DFT results

At the BLYP level, PbSiOSe2 [P212121] shows an electron effective mass of 0.65 m_e.
At the r2SCAN level, MgLa2FeO6 [C2/m] shows a lattice constant a of 9.415 Å, a lattice constant b of 5.430 Å, a lattice constant c of 5.505 Å, a density of 6.565 g/cm³, a mean distance to the nearest neighbour of 2.003 Å and a β of the conventional cell of 125.3 °.
At the LDA level, VCu3 [P6_3/mmc] (remark: not the ground state; doubtful: it includes the strain energy of another functional's geometry) shows a formation energy of 0.27 eV/atom.
According to r²SCAN+rVV10, TiPt2S2Se4 [P3m1] (remark: doubtful: the gap is so narrow that the bands may be crossed or inverted) has a calculated band gap of 0.06 eV.
At the r2SCAN level, Zr6AlCrO2 [Amm2] (at 4 GPa) shows a density of states within about 0.2 eV of the Fermi level of 0.674 states/eV per atom.
According to SevenNet-l3i5 (machine-learned potential), AuCuF6 [R-3] has a volume of 13.8 Å³/atom.
At the r²SCAN+rVV10 level, FeS6F2 [P-1] (ferromagnetic (001) planes stacked antiferromagnetically) shows a volume of 18.3 Å³/atom.
At the PBEsol level, NiPbBr6 [R-3] (remark: without LO-TO splitting) shows a highest zone-center phonon of 263 cm-1.